Calculations on CB electrons in NaInW₂O₈ (space group P2/c, no. 13) with r2SCAN + spin-orbit coupling (remark: The electrons are so heavy that they may hop rather than move in bands, which the calculation assumes) yield a S at carrier concentration 1e+18 cm⁻³ and T = 900 K of -827 μV/K, a S at carrier concentration 1e+19 cm⁻³ and T = 900 K of -629 μV/K, a S at carrier concentration 1e+20 cm⁻³ and T = 900 K of -430 μV/K and a S at carrier concentration 1e+21 cm⁻³ and T = 900 K of -228 μV/K.

Calculations on holes in BaSn(BO₃)₂ (space group R3̄, no. 148) with r2SCAN + spin-orbit coupling (remark: The holes are so heavy that they may hop rather than move in bands, which the calculation assumes) yield a S at carrier concentration 1e+18 cm⁻³ and T = 900 K of 868 μV/K, a S at carrier concentration 1e+19 cm⁻³ and T = 900 K of 670 μV/K, a S at carrier concentration 1e+20 cm⁻³ and T = 900 K of 472 μV/K and a S at carrier concentration 1e+21 cm⁻³ and T = 900 K of 272 μV/K.